amorphous In-Ga-O with In:Ga = 1:5, Ga atom (bonded to 5 O; to 4 O without the defect; 3.92 Å from the defect) at an O vacancy (charge +2; the missing O was bonded to 1 In and 2 Ga; nearest metals In at 1.9 Å, Ga at 2.0 Å, Ga at 2.6 Å, Ga at 2.7 Å and In at 3.3 Å) | HSE06 on r²SCAN geometries (remark: such values missed their lab check; a learned potential made the glass; includes a lasting rearrangement of the glass) | gallium-71 quadrupolar coupling C_Q: -28.3 MHz
amorphous 2:3:1 indium-gallium-zinc oxide, Ga atom (bonded to 4 O; 3.85 Å from the defect) at an O vacancy with one H 2.5 Å away (charge -1; as H on metal; the missing O was bonded to 2 Ga and 1 Zn; the metals nearest to the vacant site are Ga at 1.4 Å, Zn at 1.6 Å, Ga at 2.9 Å, Ga at 3.4 Å and Zn at 3.4 Å) | LAK on r²SCAN geometries (remark: such values missed their lab check; a learned potential made the glass; metals trap two of the electrons, and in HSE06 such forms are almost never as stable as charge +1) | gallium-71 quadrupolar coupling C_Q: 18.8 MHz